DFT results

[r²SCAN] zinc-blende GeSi, Nb_{Si}: Nb–Ge nearest-neighbour bond length for charge +1 = 2.49 Å, off-center displacement of Nb (charge state +1) = 0.95 Å, Nb–Ge nearest-neighbour bond length for charge 0 = 2.49 Å, off-center displacement of Nb (charge state 0) = 0.65 Å, Nb–Ge nearest-neighbour bond length for charge -1 = 2.50 Å, off-center displacement of Nb (charge state -1) = 0.12 Å